C7H12Li2O11S in #2 was studied in r2SCAN+rVV10, where its electron effective mass along a direction 6° from [110] equals 6.4 mₑ. Zr3IrPd in #63 was studied in r²SCAN, where its volume-normalized absorption cross section of a small nanosphere in water (400–700 nm) equals 17 μm²/μm³ and its volume-normalized absorption cross section of a small nanosphere in water (700–1350 nm) equals 4.1 μm²/μm³.